Calculated properties

harmonic transition-state theory on optB88-vdW//rev-vdW-DF2 predicts that the reaction CH3NH* → CH2NH* + H* on Si-terminated C54-TiSi2(111) (remark: the same calculation in rev-vdW-DF2 missed its lab check on barriers) has a log₁₀ of the forward rate constant k_f (s⁻¹) at 200 °C of -0.3, a log₁₀ of the forward rate constant k_f (s⁻¹) at 300 °C of 2.0, a log₁₀ of the forward rate constant k_f (s⁻¹) at 400 °C of 3.5 and a common logarithm of the rate constant of the back reaction in s⁻¹ per site, at 300 °C and unit coverages of 4.4.
harmonic transition-state theory on rev-vdW-DF2 predicts that the elementary step CCCHCHCHCC* + O* → CCCHCCHCC* + OH* on Ru(10-15) (remark: this method missed its lab check on barriers) has a log₁₀(k_1/s⁻¹), forward step, per site with θ = 1 for each adsorbed reactant, T = 200 °C of 0.0, a log₁₀(k_1/s⁻¹), forward step, per site with θ = 1 for each adsorbed reactant, T = 300 °C of 2.4, a log₁₀(k_1/s⁻¹), forward step, per site with θ = 1 for each adsorbed reactant, T = 400 °C of 4.0 and a common logarithm of the rate constant of the back reaction in s⁻¹ per site, at 300 °C and unit coverages of 3.8.
transition-state theory on HSE06-D3(BJ)//r²SCAN+rVV10 predicts that the reaction O-H* + HfCp2Me2 → O-Hf(C5H5)Me2* + CpH (HfCp2Me2 = bis(cyclopentadienyl)dimethylhafnium) at a full inhibitor layer of bis(dimethylamino)dimethylsilane (bound by SiMe2(NMe2)2 + H* → SiC4H12N* + C2H7N; 1.7 per nm²), less one molecule per cell, on amorphous HfO2 surface with an OH density of 6.7 nm⁻² (A = 1.19 nm², P = 10 Pa) (remark: not checked against measurements; from a constrained structure, not a true saddle; includes a rearrangement of the surface; one patch of a glass that a learned potential made; with estimated vibrations) has a base-10 logarithm of the per-site net rate in s⁻¹ at 150 °C, assuming no competing reactions of -11.8, a base-10 logarithm of the per-site net rate in s⁻¹ at 250 °C, assuming no competing reactions of -8.3 and a base-10 logarithm of the per-site net rate in s⁻¹ at 350 °C, assuming no competing reactions of -7.3.
TASK predicts that O vacancy close to the Si(110)/SiO2 interface (interface 2, depth 0.6 Å into a-SiO2, 2 silicon neighbors) (remark: one site in one model; shallow levels aren't counted) has a Fermi-level-independent charge state within the band gap of Si of 0.00 e.
r²SCAN+rVV10//rev-vdW-DF2 gives CH3C(CH2)N on the Al/Ni-terminated (110) surface of NiAl (remark: the same calculation in rev-vdW-DF2 missed its lab check) a reaction energy to form it from the gases CH4, NH3 and H2 of 2.99 eV.
PBEsol predicts that Pt(111)-supported Mo4 cluster (minimum-energy configuration found, non-reacted with the surface) (remark: the same calculation in r2SCAN+rVV10 missed its lab check) has an E_b/n relative to isolated adatoms (positive = attractive) of 0.63 eV, a single-atom removal energy, referenced to an isolated adatom on the surface of 0.82 eV, an energy per atom relative to the bulk metal of 1.05 eV, a binding energy per atom relative to free atoms (positive = bound) of 6.07 eV and a reaction energy for dissociation into adsorbed fragments of 2 and 2 atoms of 1.59 eV.
B2GP-PLYP-D3(BJ)//ωB97X-D3(BJ) gives the gas-phase ion-pair formation e⁻ + AsO2Br → AsO2⁺ + Br⁻ + e⁻ (remark: not checked against measurements) a reaction threshold energy from thermochemistry at 0 K of 9.58 eV.
r2SCAN predicts that an O atom (bonded to 1 In, 2 Ga and 1 Zn; 2.77 Å from the defect) at interstitial H (charge +1; as a hydroxyl; nearest metals In at 2.7 Å, Ga at 2.7 Å, In at 2.8 Å, In at 2.8 Å and Ga at 3.2 Å) in amorphous mixed oxide of indium, gallium and zinc in the atomic proportions 4:2:3 (remark: not checked against measurements; a learned potential made the glass; without the cell's charged background, about 0.2 eV higher per unit of positive charge; with the core hole its sign may differ) has an O 1s XPS binding energy shift (initial-state approximation) referenced to the mean of all O sites in the defect-free film of 0.42 eV and an O 1s BE shift (initial state only, same atom, defective minus pristine) of 0.14 eV.
HSE06 on r²SCAN geometries gives gallium-doped 4H-SiC (P6_3mc) containing 1.0×10²¹ cm⁻³ of substitutional Ga_C (2.08% of that sublattice) (periodic supercell, dopant charge state q = 0, h site next to 4 Si, undoped r2SCAN cell parameters, site point group 3m, SOC not included) (remark: not checked against measurements; another form is close in energy, and other methods may prefer it; one dopant per cell can't show mixed charge states) a free-carrier-to-dopant ratio n_free/N_dop (carriers in host bands) of 0.00.
ωB97M-V//ωB97X-D3(BJ) gives the dissociative attachment process e + RuFCl3 → Cl⁻ + RuFCl2 in the gas phase (remark: not checked against measurements; a ground state's spin is unsure) a reaction threshold energy from thermochemistry at 0 K of -1.31 eV.
r²SCAN+rVV10 predicts that rutile TiO2 with 2 Al for Ti and 1 O vacancy in 16 formula units (lowest arrangement found, (101) film at -1% biaxial strain, space group P1, the ideal rutile cell's axes) (remark: this method missed its lab check; the rutile cell can't hold a distortion that may lower it; for one orientation of the dopants; the cell is polar, so this may be a frozen ferroelectric's response; r2SCAN+rVV10 missed a lab check of how strain shifts anatase's soft mode; undoped rutile TiO2 comes out much too soft) has a soft phonon frequency for polarization along a of 91 cm-1, a soft-mode frequency along the b axis of 91 cm-1, a soft-mode frequency ω_s in the c direction of 56 cm-1, a ratio of the soft-mode dielectric strength to the ionic permittivity along a of 0.27, a soft-mode fraction of the ionic dielectric constant along b of 0.26 and a c-axis soft-mode contribution normalized to the c-axis ionic dielectric constant of 0.62.
r2SCAN predicts that an In atom (bonded to 6 O; 2.52 Å from the defect) at interstitial H (charge -1; as a hydroxyl; nearest metals Zn at 2.4 Å, In at 2.5 Å, In at 2.6 Å, In at 2.9 Å and In at 3.1 Å) in amorphous In-Ga-Zn oxide (In:Ga:Zn = 5:1:3) (remark: not checked against measurements; a learned potential made the glass; it may ionize in a larger cell; metals trap two of the electrons, and in HSE06 such forms are almost never as stable as charge +1; includes a lasting rearrangement of the glass; without the cell's charged background, about 0.2 eV higher per unit of positive charge; with the core hole its sign may differ) has an In 1s XPS binding energy shift (initial-state approximation) referenced to the mean of all In sites in the defect-free film of -0.16 eV and an In 1s BE shift (initial state only, same atom, defective minus pristine) of 0.09 eV.